Task: estimate the SG4 result for bromine at the sulfur position (BrS) (site 2 of 7) in TaW₃S₇Se [Cm] (1/14 substitution) (remark: doubtful: the average over energy may be far from the value at the Fermi level itself, and can even change the other way).
Answer: mean density of states in a window of roughly ±0.4 eV centred on EF 0.224 states/eV per atom

Task: estimate the DFT-r2SCAN result for Y4Sn3 [I-43d].
Answer: mean density of states in a window of roughly ±0.4 eV centred on EF 0.478 states/eV per atom

Task: estimate the DFT-r2SCAN result for neutral nitrogen at an interstitial site (Nᵢ) in Ti₂Al₅ [P-1] (28-atom supercell).
Answer: mean density of states in a window of roughly ±0.4 eV centred on EF 0.531 states/eV per atom

Q: What does DFT-HSE06 give for Fe substituting for In (6-fold site) in Pt2In3 [P-3m1] (5.56% Fe)?
A: The mean density of states in a window of roughly ±0.4 eV centred on EF is 0.228 states/eV per atom, the spin polarization ratio near the Fermi energy is -12.15 %, the total spin moment ms of the cell is 3.731 Bohr magnetons and the highest spin magnetic moment among all atomic sites is 3.582 Bohr magnetons.